DFT results

[HISS] C dangling bond (backed by three Si, a C adatom over a second-layer C) near the interface of SiO2 on the polar faces of 4H-SiC, 0.4 Å into the amorphous SiO2 from interface 1, the Si face, (0001), of 4H-SiC against SiO2 (remark: one site in one model; the same calculation in HSE06 missed its lab check): Et − Ev (+1/0), 4H-SiC = 2.84 eV